Computed values

Compound	Symmetry	Theory	Remark	Enthalpy of mixing ΔH_mix from the C2 end members Cu2Al2S3Te and Ag2Al2S3Te [meV/atom]
triclinic Al2AgCuS3Te	P1	MS2	doubtful: it includes the strain energy of another functional's geometry	11.21